Simulation summary

With HLE16, we obtain for Ga<sub>2</sub>Si<sub>2</sub>S<sub>3</sub>O<sub>3</sub> (No. 1) (in the Al<sub>2</sub>Si<sub>2</sub>S<sub>3</sub>O<sub>3</sub> lattice) a direction-averaged optical dielectric constant of 5.032 and a directionally averaged long-wavelength refractive index of 2.243. With GGA-PBEsol, we obtain for LaYMo<sub>2</sub>N<sub>6</sub> (No. 38) (biaxially strained by -2.25% in the (010) plane) (remark: doubtful) a direction-averaged optical dielectric constant of 10.40 and a directionally averaged long-wavelength refractive index of 3.225. Calculations on LaSeO<sub>3</sub>Cl (No. 11) with GGA-PBEsol yield a direction-averaged optical dielectric constant of 3.107 and a directionally averaged long-wavelength refractive index of 1.763. Calculations on ordered Rb<sub>0.6</sub>K<sub>0.4</sub>I (No. 71) with GGA-PBEsol yield a direction-averaged optical dielectric constant of 3.055 and a directionally averaged long-wavelength refractive index of 1.748.